Calculated properties

Task: estimate the HSE06 result for Mg on Si's site in diamond cubic Si (Fd-3m) (charge 0, spin 1, about C3v symmetry, nucleus: Si with 4 Si at 2.35 to 2.36 Å, 3.69 Å from the atom with the most spin, mean of 6 alike) (remark: the isotropic part lacks core polarization).
Answer: Fermi-contact hyperfine coupling a for silicon-29 -7.41 MHz and ²⁹Si anisotropic hyperfine parameter b (with A∥ = a + 2b) -2.40 MHz

Q: What does r2SCAN on HSE06 geometries give for the Mg_{Si}-H_{i} associate in 4H-carborundum (P6_3mc) (4H polytype, charge +1, spin 1, on the quasi-cubic site of Si, about Cs symmetry, nucleus: Si with 4 C at 1.85 to 1.90 Å, 3.74 Å from the atom with the most spin) (remark: the isotropic part lacks core polarization)?
A: The Fermi-contact hyperfine coupling a for silicon-29 is 9.84 MHz and the ²⁹Si anisotropic hyperfine parameter b (with A∥ = a + 2b) is 0.22 MHz.